compound	case	method	remark	result
HCl on fluorinated anatase TiO2(101) (5.2 terminal and 5.2 bridging F per nm²)	coverage 0.86 per nm², intact	r2SCAN+rVV10	not checked against measurements	adsorption energy E_ads (negative = exothermic) -0.21 eV
CO* on rutile SnO2(110) fluorinated with 4.7 on-top and 4.7 bridging F per nm²	coverage 0.78 per nm², intact	HSE06-D3//r2SCAN+rVV10	not checked against measurements; depends on the slab's thickness	adsorption energy E_ads (negative = exothermic) -0.23 eV
Co(CO)3(NO) on an unpassivated Ge(100) wafer surface, p(2×2) with buckled dimers	coverage 0.78 per nm², intact	rev-vdW-DF2//r2SCAN+rVV10	the same calculation in r2SCAN+rVV10 missed its lab check	adsorption energy E_ads (negative = exothermic) -0.75 eV
Al(CH3)2Cl adsorbed on Al-terminated θ-CuAl2(001) precovered with 15.7 Al per nm²	1.46 nm² cell	r2SCAN+rVV10//rev-vdW-DF2	the same calculation in rev-vdW-DF2 missed its lab check on clean surfaces	E_ads (negative if bound) -1.35 eV; change in E_ads with respect to the pristine surface (positive = less strongly bound) 0.10 eV
SiH2(NMe2)2 adsorbed on Ru(0001), with a quarter layer of O in hcp hollows (2×2)	coverage 0.99 per nm², intact	rev-vdW-DF2	not checked against measurements; at best metastable, as a reacted form is lower in r2SCAN+rVV10; a bond of the surface opens	adsorption energy E_ads (negative = exothermic) -2.47 eV
tricarbonyl(2,3-dimethylbutadiene)ruthenium adsorbed on amorphous Si3N4 with 4.3 NH2 and 4.3 NH per nm²	coverage 0.86 per nm², intact	r2SCAN+rVV10	not checked against measurements; one small patch, and a learned potential made the glass; the surface is metastable, as it has a lower form	adsorption energy E_ads (negative = exothermic) -0.74 eV
bare m-ZrO2(-111) with adsorbed PH3	coverage 0.75 per nm², intact	RPA+rSE@PBEsol//r2SCAN+rVV10	not checked against measurements	adsorption energy E_ads (negative = exothermic) -0.74 eV
CH3OH adsorbed on Mo(110) with an F precoverage of 10.7 nm⁻²	1.12 nm² cell	r2SCAN+rVV10//rev-vdW-DF2	the same calculation in rev-vdW-DF2 missed its lab check on clean surfaces; the layer rearranges into a lower form than its reference	E_ads (negative if bound) -1.30 eV; change in E_ads with respect to the pristine surface (positive = less strongly bound) -0.34 eV
Al(CH3)3 adsorbed on Al/Ni-terminated NiAl(110) precovered with 0.6 iPr-amd per nm²	1.64 nm² cell, iPr-amd: N,N'-diisopropylacetamidinate	r2SCAN+rVV10//rev-vdW-DF2	the same calculation in rev-vdW-DF2 missed its lab check on clean surfaces	E_ads (negative if bound) -1.11 eV
ZrCl4 adsorbed on bare TiN(111), ending in Ti	coverage 1.08 per nm², intact	rev-vdW-DF2	the same calculation in r2SCAN+rVV10 missed its lab check; partly dissociated, with a bond stretched by over 18%; at best metastable, as a reacted form is lower in r2SCAN+rVV10	adsorption energy E_ads (negative = exothermic) -5.12 eV
acetone adsorbed on bare CoSi2(111), ending in a Si-Co-Si trilayer	coverage 0.91 per nm², intact	rev-vdW-DF2	not checked against measurements; a bond of the surface opens	adsorption energy E_ads (negative = exothermic) -0.94 eV
CH3Cl adsorbed on Al-terminated RuAl(100)	-	RPBE//rev-vdW-DF2	the same calculation in rev-vdW-DF2 missed its lab check	E_ads (negative if bound) 0.04 eV; formation energy E_f with respect to gaseous CH4, HCl and H2 0.98 eV
H2O2 adsorbed on amorphous SiO2 with 4.1 OH per nm²	coverage 0.69 per nm², intact	HSE06-D3//r2SCAN+rVV10	the same calculation in r2SCAN+rVV10 missed its lab check; one small patch, and a learned potential made the glass; the surface is metastable, as it has a lower form	adsorption energy E_ads (negative = exothermic) -0.73 eV
CH3CH2I adsorbed on Ir(111) precovered with 1.9 hfac per nm²	1.61 nm² cell, hfac: hexafluoroacetylacetonate	r2SCAN+rVV10//rev-vdW-DF2	the same calculation in rev-vdW-DF2 missed its lab check on clean surfaces	E_ads (negative if bound) -1.59 eV
AlCl3 adsorbed on OH-terminated Si(111), with one OH on each top Si atom	coverage 0.87 per nm², intact	RPA+rSE@PBEsol//r2SCAN+rVV10	not checked against measurements; an idealized termination; counts from the monomer, though the vapour can be largely dimers	adsorption energy E_ads (negative = exothermic) -1.88 eV
SiH2(NEt2)2 adsorbed on fluorinated monoclinic HfO2(-111), with 18.3 F per nm²	coverage 0.57 per nm², intact	r2SCAN+rVV10	not checked against measurements; the surface is metastable, as it has a lower form; a bond of the surface opens	adsorption energy E_ads (negative = exothermic) -1.24 eV
C2H5SH(ads) on clean Cu(100)	coverage 0.99 per nm², intact	rev-vdW-DF2	the same calculation in r2SCAN+rVV10 missed its lab check	adsorption energy E_ads (negative = exothermic) -0.85 eV
AlMe adsorbed on hydroxylated α-Al2O3(0001), with 15.3 bridging OH per nm²	coverage 0.73 per nm², intact	r2SCAN+rVV10	not checked against measurements; at best metastable, as a reacted form is lower in r2SCAN+rVV10; a bond of the surface opens	adsorption energy E_ads (negative = exothermic) -1.07 eV
cyclo[CH(SiH3)CHCHCHCH] ring on the Ru/Si termination of CsCl-type RuSi(110)	-	RPBE//rev-vdW-DF2	the same calculation in rev-vdW-DF2 missed its lab check	E_ads (negative if bound) -0.74 eV; formation energy E_f with respect to gaseous SiH4, CH4 and H2 5.93 eV
O3 on the GaN(0001) surface with 3/4 ML NH2 and 1/4 ML NH3 on the top Ga atoms	coverage 0.95 per nm², intact	rev-vdW-DF2//r2SCAN+rVV10	not checked against measurements; the slab has an unscreened polarization field; at best metastable, as a reacted form is lower in r2SCAN+rVV10	adsorption energy E_ads (negative = exothermic) -0.45 eV
B2H6 on the fully Si–OH terminated 4H-SiC(0001) surface	coverage 1.02 per nm², intact	RPBE-D3//r2SCAN+rVV10	not checked against measurements; an idealized termination	adsorption energy E_ads (negative = exothermic) -0.26 eV
H2 adsorbed on a free monolayer of MoS2	coverage 0.72 per nm², intact	rev-vdW-DF2//r2SCAN+rVV10	not checked against measurements	adsorption energy E_ads (negative = exothermic) -0.04 eV
NH3 adsorbed on OH-terminated amorphous InGaZnO4 (6.9 OH nm⁻²)	coverage 0.86 per nm², intact	RPBE-D3//r2SCAN+rVV10	not checked against measurements; one small patch, and a learned potential made the glass; the surface is metastable, as it has a lower form	adsorption energy E_ads (negative = exothermic) -0.79 eV
CH3Br on Si-terminated tetragonal WSi2(112)	-	rev-vdW-DF2	this method missed its lab check	E_ads (negative if bound) -0.43 eV; formation energy E_f with respect to gaseous CH4, HBr and H2 0.33 eV